{"formula": "Ba6GaBr5", "sg": "C2/m", "xc": "r2SCAN+rVV10", "ρ × λ (worst axis) [×10⁻¹⁶ Ω m²]": 37.1}
{"formula": "ordered Ti3Ga0.5Al0.5", "sg": "P-6m2", "xc": "r2SCAN", "ρ × λ (worst axis) [×10⁻¹⁶ Ω m²]": 64.7, "spin polarisation of the current [%]": 4}
{"formula": "intermetallic Sc4Ru2CuIn", "sg": "R-3m", "xc": "r2SCAN", "ρ × λ (worst axis) [×10⁻¹⁶ Ω m²]": 14.9}
{"formula": "europium tin arsenide Eu5Sn2As6", "sg": "Pbam", "xc": "r2SCAN+rVV10", "ρ × λ (worst axis) [×10⁻¹⁶ Ω m²]": 228, "spin polarisation of the current [%]": -29}
{"formula": "calcium magnesium platinum oxide Ca2MgPtO6", "sg": "C2/m", "xc": "r2SCAN", "ρ × λ (worst axis) [×10⁻¹⁶ Ω m²]": 42.0, "spin polarisation of the current [%]": -98}
{"formula": "YPt2Cu3", "sg": "Imm2", "xc": "r2SCAN", "ρ × λ (worst axis) [×10⁻¹⁶ Ω m²]": 32.1}
{"formula": "ordered Zr0.5Ti0.5", "sg": "Amm2", "xc": "r2SCAN", "ρ × λ (worst axis) [×10⁻¹⁶ Ω m²]": 28.1}
{"formula": "La2Pd3AlGe4", "sg": "P-4m2", "xc": "r2SCAN", "ρ × λ (worst axis) [×10⁻¹⁶ Ω m²]": 39.0}